First-principles data

- Tm3Al2 (P42/mnm): r2SCAN (remark: 4f moments left out) d ln μ/d ln V of the magnetic moment μ -0.11, bulk modulus −V(∂P/∂V) 67.1 GPa